Simulation summary

polar o-phase (Pca21) Hf0.5Zr0.5O2 (010) film with 6 layers of metal ions and vacuum on both sides, [001] polar axis, layer-by-layer Hf/Zr ordering, adsorbate-free (2×1) cell; r2SCAN+rVV10 (remark: not checked against measurements; the k-mesh can miss a band edge); electron affinity (from the bulk band edge, mean of both faces) 3.82 eV
vacuum-separated ZrO2 (111) slab containing 5 cation layers and constructed from the monoclinic structure (space group P21/c), 1 × 3 O removed and 1 × 2 N added per 49 Å² of each surface; one-shot HSE06 on r2SCAN+rVV10 orbitals and geometries (remark: not checked against measurements; the k-mesh can miss a band edge); electron affinity (from the bulk band edge, mean of both faces) 2.01 eV